First-principles data

Within HSE06, a lithium-on-zinc substitution in indium gallium zinc oxide (InGaZnO4) (P2/m) (Ga and Zn ordered in rows, charge +1, spin 1, about C1 symmetry, nucleus: Li with 5 O at 1.90 to 2.30 Å, part of the defect, 1.97 Å from the atom with the most spin) is found to have a ⁷Li principal hyperfine coupling constant of smallest magnitude of -0.26 MHz, a ⁷Li A-tensor eigenvalue with the second-largest absolute value of -4.08 MHz and an A(⁷Li) principal value (largest in magnitude) of -5.17 MHz.